DFT results

Compound  Symmetry  System  expt.  Functional  Calculated smallest direct gap [eV]
InSb₂O₄Br  P4/mmm, no. 123  -  -  PBEsol  1.617
AlGaB₂P₄  Amm2, no. 38  -  -  r²SCAN  1.002
Sr2GeSiN4  I-4  on the lattice of Ca2GeSiN4  -  GLLB-SC  6.467
barium bismuth oxide (BaBiO₃)  R3, no. 146  -  -  HSE06  2.850
In3GaS4Te2  Cm  -  -  HISS  0.831
Al₃In₂As₅  I-4m2, no. 119  -  -  HSE06  1.734
AgF₂H  P6₃/mmc, no. 194  -  -  LDA  1.303
zinc(II) oxide (ZnO)  I4/m, no. 87  -  ZnO (P63mc): band gap 3.3 eV (298 K)  RS-DDH+SOC  3.679